Calculated properties

Calculations on the fcc Al (110) surface (d$_{slab}$ = 9.9 Å) with PBE+D3(BJ) yield a surface energy of 1.4 J/m2. Experiment gives Al (Fm-3m) a mean surface energy of 0.98 J/m² (solid-vapor surface).
Calculations on the (110) surface of Sc2PtZn [Fm-3m] (4.6 Å film) with PET-OMAD-S (machine-learned potential) yield a surface energy of 1.2 J/m2.
Calculations on the Al$_{9}$Pt$_{2}$ (001) surface [P2$_{1}$/c, #14] (d$_{slab}$ = 4.4 Å) with PET-OMat-S (machine-learned potential) yield a surface energy of 1.2 J/m2.
With GGA-PBE, we obtain for the (11-20) surface of TaN [P-6m2] (5.8 Å film) a surface energy of 3.0 J/m2.
Calculations on the (001) surface of rutile SnO2 [P42/mnm] (9.6 Å film) with SCAN (remark: doubtful: it includes the strain energy of another functional's geometry) yield a surface energy of 2.2 J/m2.
Calculations on the NbP (110) surface [I4$_{1}$md, #109] (d$_{slab}$ = 5.9 Å) with vdW-DF-C09 (remark: doubtful: it includes the strain energy of another functional's geometry) yield a surface energy of 2.7 J/m2.
Calculations on the (100) surface of TaAsP [C2/m] (12.0 Å film) with MACE-MPA-0+D3(BJ) (machine-learned potential) yield a surface energy of 2.0 J/m2.
With PET-OMAD-S (machine-learned potential), we obtain for the (100) surface of W2Mo5 [C2/m] (4.7 Å film) a surface energy of 3.5 J/m2.
With GGA-PBE, we obtain for the (110) surface of Ti2CN [P4/mmm] (10.6 Å film) (remark: doubtful: it includes the strain energy of another functional's geometry) a surface energy of 1.4 J/m2.
With PET-OMat-S (machine-learned potential), we obtain for the CrMo$_{2}$ (110) surface [I4/mmm, #139] (d$_{slab}$ = 4.3 Å) a surface energy of 2.6 J/m2.
With PET-OMat-S (machine-learned potential), we obtain for the (11-20) surface of rhombohedral Bi [R-3m] (11.3 Å film) a surface energy of 0.5 J/m2. As measured, Bi (phase not stated) has a mean surface energy of 0.501 J/m² (509 to 518 K).
Calculations on the (010) surface of HfO2 [Pca21] (15.0 Å film) with GGA-PBEsol yield a surface energy of 2.0 J/m2.